First-principles data

free-standing (011) slab of polar orthorhombic (Pca21) HfO$_2$ with 8 cation layers, polar c axis, 37 Å² surface cell with 1 H$_2$O adsorbed per face and 1 H⁺ moved from the P+ face to the P− face by r²SCAN+rVV10 (remark: not checked against measurements) => change from the bulk in the spacing between cation layers 7 and 8 (counted from the polarization's positive face) -7.7 %
free-standing (101) slab of polar orthorhombic (Pca21) Hf$_{0.5}$Zr$_{0.5}$O$_2$ with 8 cation layers, polar axis c, Hf and Zr in alternate planes, with 1 × (O replaced by N on the positive face and O replaced by F on the negative face) per 37 Å² cell by r²SCAN+rVV10 (remark: not checked against measurements) => change from the bulk in the spacing between cation layers 7 and 8 (counted from the polarization's positive face) -9.2 %